First-principles data

With HSE06, of the electrons alone, at long wavelengths, we obtain for Ca2O8P2Sr (R-3) a birefringence of 0.006 and a real part of the refractive index of 1.698.

Calculations on Zr5AgSb3 (P63/mcm) with DFT (r2SCAN) yield a modulus of rigidity of 65 GPa and an elastic modulus of 166 GPa.

Calculations on the (013) surface of Mo2BeB (Amm2) with DFT (r2SCAN) yield a γ_surf of 3.50 J m⁻².

Calculations on Mo3Ni (Pm-3n) with DFT (r2SCAN) yield a B_0 of 264 GPa.

Calculations on Cu2NbNi5 (I4/mmm) with DFT (r2SCAN) yield a mass per unit volume of 9.30 g/cm^3, an E_hull (compound itself excluded from the hull) of 29 meV per atom, a cohesive energy (E_coh) of 4.78 eV per atom and a density of states at the Fermi level of 0.43 per eV per atom.

Calculations on Hf6N8Sc (Fm-3m) with linear response in r²SCAN yield a λ_ep (r2SCAN) of 0.41.

With DFT (r2SCAN), we obtain for Ba3Ta2O8 (R-3m) a V/N of 17.5 A^3/atom.

With hybrid DFT (HSE06), we obtain for InS3Sm (Pmc21) a lattice thermal conductivity along the a axis at 300 K from the Boltzmann transport equation with HSE06 of 3.92 W/mK, a b-axis lattice thermal conductivity at 300 K (HSE06, phonon BTE) of 1.65 W/mK, a c-axis κ_l at T = 300 K obtained by solving the BTE at the HSE06 level of 2.84 W/mK, a phonon mean free path at 50% cumulative lattice thermal conductivity at 300 K (BTE, HSE06) of 34.8 nm, a HSE06-BTE average κ_lat at 300 K with no isotope scattering of 2.83 W/mK and a four-phonon scattering fraction for heat-carrying phonons at 300 K (BTE, HSE06) of 7.2 %.